DFT results

Formula; Symmetry; System; Method; Remark; Result
gas-phase reaction MoO2(acac)2 + SiH3NHSiH3 → MoO2(N(SiH3)2)(acac) + Hacac; -; "second reactant: a molecular model of an imide bridge; surface modeled: silicon nitride; Hacac: acetylacetone (enol), acac: acetylacetonate"; ωB97M-V//ωB97X-D3(BJ) (ωB97X-V for some structures); "not checked against measurements; the saddle lies below the separated products"; activation enthalpy ΔH‡ at 298 K for the singlet pathway from isolated reactants 17.0 kJ mol⁻¹
c-BN:O (F-43m) with O_N on 3.12% of N sites, 2.7×10²¹ cm⁻³; -; periodic array of neutral dopants, at the undoped r2SCAN lattice; DFT (r2SCAN); the same calculation in HSE06 missed its lab check; relative change in optical effective mass due to spin-orbit coupling for the undoped host with rigid bands at the same electron density 0.0 %
tetragonal strontium titanate; -; point defect Ru_Ti, charge 0, spin 1, about C1 symmetry, nucleus: O with 1 Ti at 1.94 Å, 1 Ru at 1.99 Å and 4 Sr at 2.72 to 2.78 Å, 1.99 Å from the atom with the most spin; r²SCAN on HSE06 geometries; some of the distortion may be the host's own; "¹⁷O quadrupole coupling constant -4.05 MHz; local spin population from Voronoi analysis 0.051 electrons"
InAlP2 (P-4m2) with Be on 6.25% of the In sites (6.8×10²⁰ cm⁻³); -; ordered alloy, periodic array of neutral dopants, at the undoped r2SCAN lattice, no spin-orbit coupling; LAK on r²SCAN geometries; the same calculation in HSE06 missed its lab check; "rigid-band optical effective mass of the undoped host along the c axis at the same hole density 0.775 m_0; Drude optical mass transverse to c for the rigid valence bands of the undoped host with the same number of holes 0.668 m_0"
clean Si0.5Ge0.5(100)-p(2×2) with buckled dimers; -; "surface Si atom (bonded to Si and 2 Ge, and to C of the adsorbate; 0.5 Å below the adsorbate-free surface's top heavy atom) beside intact adsorbed hexafluorobutadiene, coverage 0.82 per nm²"; HSE06 ΔSCF on r²SCAN+rVV10 geometries; "its lab check passed, but had no case like this; one random arrangement of the alloy"; "BE(Si 2p3/2) relative to E_vac of the surface prior to adsorption (single-line experimental calibration) 104.39 eV; Si 2p3/2 BE shift from the substrate signal 0.16 eV"
reaction Co(iPr-amd)2* → Co(CH3CH(CH2)NC(CH3)NCH(CH3)CH3)(iPr-amd)* + H* on Co/Si-terminated CoSi(100) precovered with 3.8 I per nm²; -; 1.56 nm² cell, iPr-amd: N,N'-diisopropylacetamidinate; RPBE//rev-vdW-DF2; "the barrier may be too high, as the path starts above the reactants' lowest state; the search may have missed a lower arrangement of the layer; may be bound too weakly, as this method favours another spin; the reactant is unbound in this method, so this means little"; reaction barrier measured from the adsorbed reactant 1.54 eV
unsupported (100) nanosheet comprising 6 cationic layers of orthorhombic Pca21-Hf0.5Zr0.5O2; -; polar axis c, Hf and Zr in alternate planes, 1×2 cell, bare, doped with 1 Ca for Hf and 1 O vacancy per 51 Å² cell, dopants in the outermost cation layer at the face with the lower vacuum level before doping; r²SCAN+rVV10; not checked against measurements; "site-averaged calcium effective coordination number 3.9; avg. bond length (Ca) 2.276 Å; ⟨q_Bader⟩ of Ca 1.61 e; minimum distance r_min from Ca to the O vacancy site 2.44 Å; bond-vector change averaged over bonds far from the dopants 0.02 Å"
TS3 for Si–N cleavage in Si(NHSiH3)F2-NHSiH3 (Si3N4 cluster model) by HF2⁻ in water; -; "3 further explicit waters, etchant at 1 mol/L, associative path; at this point: Si-O forms"; ωB97M-V/SMD//B3LYP-D4; -; "Si-N Wiberg bond order (bond to the leaving group) 0.50; partial charge on the central Si from IAO population analysis 1.93 e; IAO partial charge of the leaving nitrogen atom -0.94 e; WBI of the forming Si–O bond 0.10"
bare rutile TiO2(110); -; ordered monolayer of the amine C12H27N (R-NH2 → RNH2*, R = dodecyl), 2.61 molecules per nm², 1 per cell; rev-vdW-DF2; "this kind of calculation missed its lab check; sensitive to the slab's thickness; such changes were mostly too negative"; change in work function after coating, taken as the vacuum-level step with band bending neglected -1.86 eV
tetragonal (P42/nmc) phase of ZrO2 doped with Al on 12.5% of cation sites, with 3.12% of the O sites vacant for charge compensation; -; clamped to the polar phase's (111) plane at 0% biaxial strain, in its own lowest orientation, one quasi-random Zr28Al4O62 cell; HSE06 on r²SCAN+rVV10 geometries; "not checked against measurements; the tetragonal cell is distorted, and is tetragonal only on average"; calculated VBM–CBM gap (counting any defect levels) 5.4 eV
amorphous In-Zn oxide (In:Zn = 1:2); -; "Zn atom (neighbours O at 1.94, 1.97 and 1.98 Å; H at 1.66 Å; nearest metal Zn at 2.86 Å; 1.66 Å from the defect) at an O vacancy holding one H (charge -1; as H on metal; the missing O was bonded to 2 In and 2 Zn; nearest metals Zn at 1.9 Å, In at 2.1 Å, Zn at 2.4 Å, In at 2.5 Å and Zn at 2.9 Å)"; LAK ΔSCF on r²SCAN geometries; "not checked against measurements; a learned potential made the glass; it may ionize in a larger cell; metals trap two of the electrons, and in HSE06 such forms are almost never as stable as charge +1; includes a lasting rearrangement of the glass; without the cell's charged background, about 0.2 eV higher per unit of positive charge"; Zn 2p chemical shift in binding energy, referenced to the average of all Zn sites in the defect-free film 0.25 eV
amorphous In-Ga-Zn-O (In:Ga:Zn = 10:1:1); -; "O atom (bonded to 2 In and 1 Ga; 2.99 Å from the defect) at an O vacancy holding one H (charge +1; as H on metal; the missing O was bonded to 2 Ga and 1 Zn; nearest metals Ga at 1.8 Å, Zn at 1.9 Å, Ga at 2.8 Å, Ga at 3.2 Å and In at 3.5 Å)"; DFT (r2SCAN); "such values missed their lab check; a learned potential made the glass"; "nuclear quadrupole coupling constant C_Q of ¹⁷O 4.17 MHz; EFG tensor asymmetry 0.62"
reaction RuCp2* → Ru(Cp)* + (Cp)* on Al-terminated RuAl(100) precovered with 3.1 CH3CH(CH2)CH3 per nm²; -; 1.61 nm² cell; harmonic transition-state theory on optB88-vdW//rev-vdW-DF2; "the same calculation in rev-vdW-DF2 missed its lab check on clean surfaces' barriers; DFT didn't follow the whole path; may be too fast, as any rise to the separated fragments isn't counted"; "log10(k_f/s⁻¹) at 200 °C -15.8; log10(k_f/s⁻¹) at 300 °C -10.8; log10(k_f/s⁻¹) at 400 °C -7.3; log10 of the unblocked reaction probability per gas-surface encounter at 300 °C (no blocking by the layer) -20.4"
4H-silicon carbide; P63mc; point defect Gd_C, 4H polytype, quasi-cubic (k) C site, charge +2, 1 unpaired electron, Gd relaxed off the site; DFT-PBEsol; "from a small supercell, whose images affect the defect strongly; rough, as its distortion may be an artifact of one k-point"; "2nd shortest Gd–C distance, counting neighbors of Gd and of its unrelaxed position 2.50 Å; Gd–C stretching force constant for the 2nd nearest C atom among the neighbors of Gd and of its initial site 4.8 eV/Å²; d(Gd–Si) for the 3rd closest Si neighboring Gd or its starting site 2.65 Å; k_stretch(Gd–Si) for the 3rd closest Si to Gd among those adjacent to it or to its initial site 8.8 eV/Å²; interatomic distance between Gd and the 4th nearest of the silicon atoms neighboring it or its starting position 2.71 Å; Gd–Si stretching force constant for the 4th nearest Si among the neighbors of Gd and of its initial site 7.4 eV/Å²"
dangling bond on a Ga atom bonded to three N, with H added, near the interface of Si3N4 on the polar orientations of GaN; -; 0.6 Å into the GaN from interface 1, the Ga face, (0001), of GaN against Si3N4; hybrid DFT (HSE06); "one site in one model; the passivant doesn't stay bonded at the defect; the defect moves or rebonds away from this site"; "net spin moment of the cell at charge -1 1 μB; largest atomic Hirshfeld spin population, on N, charge state -1 0.45 μB"
cubic Sc2O3; Ia-3; Pt on Sc's site, on the 24d site with 6 O neighbours at a mean 2.12 Å; DFT (r2SCAN); -; "nearest-neighbor Pt-O distance (charge state -1) 2.00 Å; displacement of Pt from the lattice site in charge state -1 0.23 Å; nearest-neighbor Pt-O distance (charge state -3) 2.00 Å; displacement of Pt from the lattice site in charge state -3 1.20 Å"
an extra Ga atom in amorphous ZrB2; -; relaxed from the largest voids, mean over sites; RPBE on r²SCAN geometries; "the same calculation in r2SCAN missed its lab check; a learned potential made the glass; single hops understate the barrier to diffusion"; "lowest barrier for a single hop 1.63 eV; dissolution energy at the saddle point of the lowest-barrier hop, relative to bulk Ga 2.40 eV"
amorphous InGaZnO4; -; reaction Zn-O + NH3 → Zn-NH2 + H-O of one molecule with one Zn-O bond, lowest found in a search over such bonds; rev-vdW-DF2 on r²SCAN+rVV10 geometries; "barely checked against measurements; a learned potential made the glass; probably about 0.2 eV too low, to judge by coupled cluster on molecules; the search is unsure in glasses with a metal; the molecule may have easier ways to react; the attacked bond doesn't fully break; includes a lasting rearrangement of the glass; a higher saddle may lie on the way"; energy of the activated complex relative to the free gas and the bare glass 0.23 eV
unsupported (011) nanosheet comprising 8 cationic layers of orthorhombic Pca21-ZrO2; -; polar axis c, with 1 × (O replaced by NH) on each face per 38 Å² cell; one-shot HSE06 on r²SCAN+rVV10 orbitals and geometries; "not checked against measurements; it may have no barrier to the lower form; sensitive to the arrangement of H; only metastable; the k-mesh can miss a band edge"; "electron affinity from the bulk CBM at the positive polar surface 0.73 eV; electron affinity of the P− face measured from the bulk E_C 1.79 eV"
ordered Hf0.5Zr0.5O2; Pc; H_i–Ta_Hf center, polar orthorhombic phase, Hf and Zr in alternate (001) planes, charge +1, spin 1/2, about C1 symmetry, nucleus: O with 1 Hf at 2.12 Å, 2 Zr at 2.15 to 2.23 Å and 1 Ta at 2.22 Å, 2.22 Å from the atom with the most spin; DD-PBE0 on HSE06 geometries; this charge is never the stable one; "¹⁷O A_iso 0.19 MHz; anisotropic ¹⁷O hyperfine coupling constant b (A∥ = a + 2b) -3.65 MHz; ¹⁷O quadrupole coupling constant 0.76 MHz; local spin population from Voronoi analysis 0.036 electrons"
OH-covered monoclinic HfO2(-111) (2.3 terminal OH nm⁻², 2.3 bridging OH nm⁻²); -; "band of the bend of CH bonded to two C and Ru (the 5th highest in wavenumber of 6 such; 2 modes per cell) at the reacting site after the step O-H* + RuCp2 → O-Ru(C5H5)* + CpH, 1.3 nm² cell"; DFT-PBEsol; "such values missed their lab check in r2SCAN+rVV10; the product may have lower forms"; intensity-weighted band center in the harmonic approximation 897 cm^-1
TiGe2; Fddd; cleavage on the (001) plane, C54 structure, axes b < a < c, cut between atomic planes 2.19 Å apart, with Ti and Ge outermost on both sides; RPBE on rescaled r²SCAN geometries; "not checked against measurements; the slab may have begun to change phase, so it may depend on the thickness"; ideal work of separation to form two surfaces relaxed with (1×1) periodicity 2.66 J m-2
adsorbate-free Ta(110); -; "C atom (in C3H9Si; bonded to 3 H and Si, and to Ta of the surface; one of 2 alike) of reacted SiHMe3 (split into C3H9Si (on Ta) and H (on Ta)), coverage 0.81 per nm²"; PBEsol ΔSCF on r²SCAN+rVV10 geometries; "not checked against measurements; other products may be lower"; core-level C 1s binding-energy shift (relative to C bonded to 3 H and Si in gaseous SiHMe3, after adding the adsorbate-free surface's work function) -1.14 eV
TaN; P-62m; interstitial He, another low site, He next to 1 Ta and 3 N, 1.57 Å from the nearest ideal Ta site; DFT (r2SCAN); rough, from a coarse k-mesh; relaxation volume ΔV_rel 4.7 Å3